Crystal, Symmetry, System, Functional, Remark, Result
hexagonal lanthanum oxide, "P-3m1, trigonal", "V_O–F_O, charge -1, spin 1, on the O site with 6 La at a mean 2.73 Å and the O site with 4 La at a mean 2.39 Å, about Cs symmetry, nucleus: F with 6 La at 2.67 to 2.95 Å and 3 O at 2.96 to 3.06 Å, part of the defect, 4.91 Å from the atom with the most spin", DD-PBE0 on HSE06 geometries, -, isotropic ¹⁹F hyperfine coupling a 36.1 MHz; axial ¹⁹F hyperfine coupling b (A∥ = a + 2b) 5.78 MHz; net spin on the atom (in its Voronoi cell) 0.038 electrons
gallium nitride (GaN), -, "F_i–Al_Ga, charge 0, spin 1/2, about Cs symmetry, nucleus: F with 1 Al at 1.72 Å, part of the defect, 2.1 Å from the atom with the most spin", DD-PBE0 on HSE06 geometries, this charge is never the stable one, isotropic ¹⁹F hyperfine coupling a 402 MHz; axial ¹⁹F hyperfine coupling b (A∥ = a + 2b) 158 MHz; net spin on the atom (in its Voronoi cell) 0.081 electrons
cubic Y2O3, Ia-3, "F on O's site next to Hf on Y's site, charge -1, spin 1/2, on the Y site with 6 O at a mean 2.28 Å, about C1 symmetry, nucleus: F with 3 Y at 2.26 to 2.38 Å, part of the defect, 2.32 Å from the atom with the most spin", r2SCAN on HSE06 geometries, in a test radical the isotropic part was over 25% off the all-electron value, isotropic ¹⁹F hyperfine coupling a 12.2 MHz; axial ¹⁹F hyperfine coupling b (A∥ = a + 2b) 2.57 MHz
HZO (HfZrO4), "Pc, monoclinic", "Y_Zr–F_O, polar orthorhombic phase, Hf and Zr in alternate (001) planes, charge -1, spin 1/2, on the O site with 1 Hf and 2 Zr at a mean 2.11 Å, about C1 symmetry, nucleus: F with 1 Zr at 2.19 Å, 1 Hf at 2.21 Å and 1 Y at 2.34 Å, part of the defect, 2.19 Å from the atom with the most spin", r2SCAN on HSE06 geometries, this charge is never the stable one; in a test radical the isotropic part was over 25% off the all-electron value, isotropic ¹⁹F hyperfine coupling a 5.11 MHz; axial ¹⁹F hyperfine coupling b (A∥ = a + 2b) 8.35 MHz
IGZO (InGaZnO4), "P2/m, monoclinic", "F_i–Li_Zn, Ga and Zn ordered in rows, charge +1, spin 3/2, about C1 symmetry, nucleus: F with 1 Li at 1.87 Å, 1 Ga at 1.92 Å and 1 Zn at 1.99 Å, part of the defect, 2.32 Å from the atom with the most spin", PBEsol on HSE06 geometries, in a test radical the isotropic part was over 25% off the all-electron value, isotropic ¹⁹F hyperfine coupling a 7.98 MHz; axial ¹⁹F hyperfine coupling b (A∥ = a + 2b) -21.0 MHz
bixbyite indium oxide, -, "F_O–C_O, charge 0, spin 1/2, about C1 symmetry, nucleus: F with 2 In at 2.16 to 2.19 Å, part of the defect, 3.0 Å from the atom with the most spin", PBEsol on HSE06 geometries, this charge is never the stable one; in a test radical the isotropic part was over 25% off the all-electron value, isotropic ¹⁹F hyperfine coupling a -2.19 MHz; axial ¹⁹F hyperfine coupling b (A∥ = a + 2b) 10.1 MHz